First-principles data

Q: What does r2SCAN ΔSCF on r2SCAN+rVV10 geometries give for an O atom (in C4H10AlO4; bonded to 2 O) of the adsorbed product of the step O-AlMe(OiPr)* + O3 → O-Al(OiPr)(OOOMe)* (earlier: AlMe2(OiPr) monomer binds at O-H and loses Me as CH4) on α-cristobalite SiO₂ (101) with silanol number α_OH = 4.9 nm⁻² (single silanols) (surface coverage 0.61 nm⁻²) (remark: its lab check passed, but had no case like this; the product may have lower forms)?
A: The initial-state part of the O 1s shift (relative to the substrate's own line) is 3.13 eV.

Q: What does r2SCAN ΔSCF on r2SCAN+rVV10 geometries give for a surface O atom (bonded to 4 La; 2.4 Å below the surface's top heavy atom; one of 5 alike) of hydroxylated hexagonal La2O3(0001), with 10.0 OH per nm² (remark: its lab check passed, but had no case like this; one of several forms of this termination; the surface is metastable, as it has a lower form; the substrate's O line converged slowly)?
A: The initial-state part of the O 1s shift (relative to the substrate's own line) is -0.13 eV.

Q: What does r2SCAN ΔSCF on r2SCAN+rVV10 geometries give for an O atom (in O3Ru; bonded to Ru, and to Si of the surface; accepting an H bond from O) of reacted RuO4 (split into O2Ru (on Si) and 2 × O (on Si)) on OH/H-terminated Si(100)-(2×1) (one of each per dimer, all OH on the same side of the dimer row) (surface coverage 0.85 nm⁻²) (remark: not checked against measurements; other products may be lower)?
A: The initial-state part of the O 1s shift (relative to O bonded to Ru in gaseous RuO4) is -3.19 eV.